r²SCAN run on hexagonal Ru [P6₃/mmc], Clᵢ, alternative low-energy site, Cl coordinated by 4 Ru, 1.50 Å from the nearest ideal Ru position finished: shortest Cl-Ru distance = 2.05 Å